r2SCAN gives BeZn5S6 in P3m1 an electron effective mass of 0.22 m_e.
WC gives CsRb3Se2 in #115 an electron effective mass of 0.32 m_e.
PBEsol gives NaSrInF6 in #149 an electron effective mass of 0.62 m_e.
r2SCAN gives MnGa2O4 (manganese gallate) in #82 an electron effective mass of 0.30 m_e.
LDA gives SnSiS4 in #82 an electron effective mass of 0.34 m_e.
HSE06 predicts that Rb2TeBr4 in #139 has an electron effective mass of 0.66 m_e.
PBEsol gives Al3P2As in #119 (remark: doubtful) an electron effective mass of 0.32 m_e.
r2SCAN predicts that Pb3Mg2Se2Te3 in #44 (remark: doubtful) has an electron effective mass of 1.05 m_e.
r2SCAN gives Ca3MgSe4 in #221 an electron effective mass of 0.21 m_e.
r2SCAN predicts that Rb3KH4 in #65 (remark: doubtful) has an electron effective mass of 0.51 m_e.
PBEsol predicts that HgZn3SeS3 in #25 has an electron effective mass of 0.11 m_e.
r²SCAN+D3(BJ)-ATM gives Li2HgSiS3Te in #8 an electron effective mass of 0.23 m_e.